Calculated properties

At the hybrid DFT (HSE06) level, Cs2O8PbSe2 (space group #166) shows a computed band gap Eg of 5.19 eV.

According to HSE06+D3, Al2Br6Pb (space group #146) has a computed band gap Eg of 3.32 eV.

At the PBE0 level, Cd2Pb3S2Te3 (space group #160) shows a computed band gap Eg of 1.36 eV.

According to DFT (LDA), GeMgS2 (space group #166) has a computed band gap Eg of 0.96 eV.

At the HSE06+D3(BJ) level, ClH2Se (space group #1) (at 4 gigapascals) shows a computed band gap Eg of 3.60 eV.

At the DFT (LDA) level, TaP2 (tantalum diphosphide) (space group #191) shows a computed band gap Eg of 0.00 eV.

According to DFT (LDA), PtSi2 (space group Pnnm) has a computed band gap Eg of 0.00 eV.

According to hybrid DFT (HSE06), As4Be2GeSi (space group #82) has a computed band gap Eg of 1.26 eV.

At the MS1 level, CaGa6Ni (space group #123) shows a computed band gap Eg of 0.00 eV.

According to PBEsol+D3, Bi2CdCs2Sr (space group #115) (same cell size and shape as Cs2SrMgBi2) has a computed band gap Eg of 0.29 eV.

At the hybrid DFT (HSE06) level, CdPbSSe (space group #156) (same cell size and shape as PbHgSSe) shows a computed band gap Eg of 2.01 eV.

At the WC level, ordered AlP0.25As0.75 (space group #160) shows a computed band gap Eg of 1.26 eV.

According to HSE03, GaHfPt6 (space group #123) has a computed band gap Eg of 0.00 eV.

According to hybrid DFT (HSE06), C3Nb2W (space group #38) (same cell size and shape as WMo2C3) has a computed band gap Eg of 0.00 eV.

According to DD-RSH-CAM, Bi2CsF7 (space group #65) has a computed band gap Eg of 7.20 eV.

When AlN (zincblende, F-43m) at ambient pressure is measured, the band gap is 5.4 eV (298 K). According to hybrid DFT (HSE06), zinc-blende aluminum nitride (at 16 gigapascals) has a computed band gap Eg of 4.70 eV.